{"compound": "CaO2", "space_group": "Pna21", "experiment": "CaO2 (I4/mmm): formation enthalpy -652.7 kJ/mol (298 K)", "method": "HSE06", "ΔHf [eV per atom]": -2.03}
{"compound": "Mo2SiGe3", "space_group": "Cm, monoclinic", "system": "neutral germanium vacancy (V_Ge) (next to 5 Ge and 5 Mo), 36-atom host supercell", "method": "r²SCAN", "average DOS within approximately ±0.4 eV of the Fermi level [states/eV per atom]": 0.357}
{"compound": "BaCuBiSe3", "space_group": "P2_1/m, monoclinic", "system": "(010) face, slab thickness = 6.2 Å", "method": "r²SCAN", "valence band maximum below the vacuum level [eV]": 4.31}
{"compound": "Ti3Nb2Ge3", "space_group": "P6_3/mcm, hexagonal", "system": "neutral germanium vacancy (V_Ge), 32-atom host supercell", "method": "r²SCAN", "average outward relaxation of the first-neighbor shell around the defect [Å]": -0.025, "maximum atomic displacement in the host lattice [Å]": 0.102}
{"compound": "NaLa2TaO6", "space_group": "R3, rhombohedral", "system": "fluorine at the oxygen position (F_O) (site 1 of 2), on 1 of 24 sublattice sites", "method": "r²SCAN", "remark": "doubtful: it includes the strain energy of another functional's geometry", "energy of substitution [eV]": 0.85}
{"compound": "MnNiSe2", "space_group": "P-3m1", "system": "neutral Se vacancy, 36-atom cell", "method": "r²SCAN+rVV10", "average DOS within approximately ±0.4 eV of the Fermi level [states/eV per atom]": 0.539, "spin polarization around the Fermi energy [%]": -20.33, "net magnetic moment of the simulation cell (spin only) [μB]": 57.37, "largest atomic spin magnetic moment [μB]": 4.546}
{"compound": "Pt3TeSe5", "space_group": "R3", "system": "sheet, 2 layers", "method": "mBEEF", "remark": "doubtful", "valence band maximum below the vacuum level [eV]": 5.52}
{"compound": "ScTe", "space_group": "P4/nmm, tetragonal", "method": "SOGGA", "average DOS within approximately ±0.4 eV of the Fermi level [states/eV per atom]": 0.697}
{"compound": "SrMgCu2Ga2", "space_group": "C2/m, monoclinic", "system": "calcium at the magnesium position (Ca_Mg), on 1 of 4 sublattice sites", "method": "HSE06", "remark": "doubtful: it includes the strain energy of another functional's geometry", "energy of substitution [eV]": 0.54}
{"compound": "Hf3Ti4N7", "space_group": "I4mm, tetragonal", "method": "HSE06", "average DOS within approximately ±0.4 eV of the Fermi level [states/eV per atom]": 0.316}
{"compound": "Hf3PdNiSi3", "space_group": "Amm2, orthorhombic", "system": "neutral hafnium vacancy (V_Hf) (next to 6 Hf, 4 Ni and 5 Si), 48-atom host supercell", "method": "r²SCAN", "average DOS within approximately ±0.4 eV of the Fermi level [states/eV per atom]": 0.415}
{"compound": "Fe4CoSi", "system": "thin (101)-oriented layer, slab thickness of about 11 Å, indexed in the ordered cell, Fe atoms nearest the surface replaced with Mn", "method": "HSE06", "remark": "doubtful", "vacuum work function [eV]": 3.41}
{"compound": "Zr2ZnGa3", "space_group": "R-3m, rhombohedral", "system": "neutral interstitial oxygen atom (O_i), 24-atom cell, μi = μi(pure element)", "method": "BEEF-vdW", "remark": "doubtful: it includes the strain energy of another functional's geometry", "formation enthalpy [eV]": -1.43}
{"compound": "Zr2ZnIn", "space_group": "I4/mmm, tetragonal", "system": "(100) face, slab thickness = 10.8 Å", "method": "LDA (VWN)", "calculated VBM–CBM gap [eV]": 0.00}
{"compound": "CdHgZn2Te4", "space_group": "P-4m2, tetragonal", "system": "antimony at the mercury position (Sb_Hg), on 1 of 4 sublattice sites", "method": "SCAN+rVV10", "remark": "doubtful: it includes the strain energy of another functional's geometry", "energy of substitution [eV]": 2.11}
{"compound": "TaH2", "system": "thin (111)-oriented layer, about 10 Å thick, with oxygen in place of the outermost hydrogen", "method": "PBEsol", "vacuum work function [eV]": 4.89}
{"compound": "Mg2SeIBr", "space_group": "C2/m, monoclinic", "method": "rVV10", "remark": "doubtful", "hole effective mass (harmonic mean over directions) [m0]": 0.607}
{"compound": "RuNi4Al5", "space_group": "P4/mmm", "system": "Ga substituting for Al (site 3 of 3), 1 in 20", "method": "r²SCAN+SOC", "average DOS within approximately ±0.4 eV of the Fermi level [states/eV per atom]": 0.435}
{"compound": "Sc2Zn2Sn", "space_group": "P4/mbm", "system": "neutral Sc vacancy, 30-atom cell", "method": "r²SCAN+SOC", "average DOS within approximately ±0.4 eV of the Fermi level [states/eV per atom]": 0.533}
{"compound": "Ba5Al6", "space_group": "P-6m2, hexagonal", "system": "rubidium at the barium position (Rb_Ba) (5-fold site), on 1 of 15 sublattice sites", "method": "rev-vdW-DF2", "remark": "doubtful: it includes the strain energy of another functional's geometry", "energy of substitution [eV]": 1.12}
{"compound": "Mn3Ge", "space_group": "I4/mmm, tetragonal", "system": "iron at the manganese position (Fe_Mn) (site 1 of 2), on 1 of 24 sublattice sites", "method": "PBEsol", "average DOS within approximately ±0.4 eV of the Fermi level [states/eV per atom]": 0.749, "spin polarization around the Fermi energy [%]": -24.11, "net magnetic moment of the simulation cell (spin only) [μB]": 6.888, "largest atomic spin magnetic moment [μB]": 2.670}
{"compound": "YZrPSe", "space_group": "R3m, rhombohedral", "method": "r²SCAN", "ΔHf [eV per atom]": -1.74}
{"compound": "Ta2PdS6", "space_group": "C2/m, monoclinic", "system": "iron at the palladium position (Fe_Pd), on 1 of 5 sublattice sites", "method": "r²SCAN+rVV10", "average DOS within approximately ±0.4 eV of the Fermi level [states/eV per atom]": 0.127, "spin polarization around the Fermi energy [%]": -17.92, "net magnetic moment of the simulation cell (spin only) [μB]": 2.083, "largest atomic spin magnetic moment [μB]": 2.276}
{"compound": "RuCo2Ni2", "space_group": "C2/m, monoclinic", "system": "(100) face, slab thickness = 3.6 Å", "method": "PBEsol", "nearest-neighbor distance averaged over all atoms [Å]": 2.376, "z_max − z_min of the slab's atomic positions [Å]": 2.661, "minimum atomic pair distance r_min [Å]": 2.345}